First-principles data

r2SCAN+rVV10 predicts that the etch step (*O)SiF3 + HCl(g) → *OH + SiClF3(g) (HCl breaking the last Si-O back bond; once the site has reacted with 2 HF) on amorphous SiO2 surface with 4.1 fluorine atoms per square nanometer (initial d(Si-F) = 1.56, 1.57, 1.57 Å and d(Si-O) = 1.60 Å at the reacting Si, 1.60 Å bond broken, cell area 1.45 nm²) (remark: one patch of a glass that a learned potential made; one site of one small amorphous model; the surface is metastable, as it has a lower form; charges from the smooth valence density) has a Bader charge of the reacting O atom at the transition state of -1.55 e, a Bader charge of the reacting Si atom at the transition state of 3.24 e, a Bader charge of the reacting Cl atom at the transition state of -0.57 e and a Bader charge of the reacting H atom at the transition state of 0.55 e.